At the r2SCAN level, a neutral Zn vacancy in ilmenite-type ZnGeO3 (space group R-3) (40-atom cell, from the pure elements) shows an E_form of 6.71 eV. According to LDA, a neutral S vacancy (next to 4 Pb and 2 Sn) in PbSnS2 (space group P-1) (32-atom cell) has a calculated energy gap between occupied and unoccupied states of 0.095 eV. According to WC, a (110)-oriented slab of mercury(II) sulfide (about 12 Å thick, with Se for the outermost S) has an EA of 4.91 eV. At the r²SCAN+D3(BJ)-ATM level, a neutral Mg-on-Zn antisite (site 1 of 4) in Mg3Zn5O8 (space group Cm) (32-atom cell, from the pure elements) (remark: doubtful: it includes the strain energy of another functional's geometry) shows an E_form of -2.50 eV. According to revTPSS, Cs3Mg3BrCl8 (space group Cm) (remark: doubtful: it includes the strain energy of another functional's geometry) has a mixing energy relative to CsMgCl3 and CsMgBr3 in the R-3m structure of 1.976 meV per atom. According to rev-vdW-DF2, Li substituting for Ag in Al2CuAg (space group P4mm) (12.5% Li) has a lattice constant a of 2.791 Å, a lattice parameter c of 7.784 Å, a doped-site bond distance d_avg, averaged over the 12 nearest neighbours of 2.797 Å and a volumetric strain based on volume per atom of -0.535 %. At the PBE+D4 level, the (110) face of B3 zinc monoxide (6.5 Å film) shows a calculated E_gap of 1.38 eV. In the lab, bulk ZnO (zinc blende, F-43m) shows a band gap of 3.27 eV. According to LDA, Ta4ScLuY2O16 (space group C2) has a volumetric mass density of 8.361 g cm⁻³, a mean nearest-neighbour distance of 1.952 Å, a lattice constant a of 7.531 Å, a b-axis lattice constant of 10.65 Å, a lattice parameter c of 6.825 Å and a conventional unit cell angle β of 92.32 degrees. According to PET-OMat-S (machine-learned potential), In4Sb3As (space group P-43m) has a Hill shear modulus of 18.57 GPa, an isotropic Young's modulus in the Voigt–Reuss–Hill (VRH) scheme of 47.72 GPa, a mixing energy relative to InSb and InAs in the F-43m structure of 10.77 meV per atom, a Poisson's ratio (Hill) of 0.284, an empirical Vickers hardness estimate of 2.805 GPa and an isotropic aggregate VP of 3.388 km s⁻¹. At the PBEsol level, the (110) surface of TiMoSi4 (space group F222) (4.0 Å film) shows a near-Fermi-level density of states (DOS, window half-width ≈ 0.2 eV) of 0.610 states/eV per atom. According to PBE, the (100) face of FeTeSe (space group Pmn21) (5.6 Å film) (remark: doubtful) has a calculated E_gap of 0.00 eV. At the PBE level, ZnPtCa2 (space group Amm2) shows an incompressibility of 45 GPa. According to PBEsol, PbGe (space group F-43m) has a lattice constant a of 6.309 Å. According to PBEsol, the (111) surface of AuCu3-type ScIn3 (space group Pm-3m) (12.9 Å film) has a WF of 4.12 eV. At the r²SCAN+D3(BJ) level, Sn9Se17Cl (space group R3m) shows a lattice constant a of 11.49 Å and a lattice parameter c of 18.71 Å. According to r2SCAN, FeSi-type ruthenium monosilicide (space group P213) (remark: doubtful: it includes the strain energy of another functional's geometry) has a formation energy of -0.65 eV atom⁻¹. In the lab, RuSi (phase not stated) shows a formation enthalpy of -67 kJ/mol, or -0.347 eV/atom (298 K).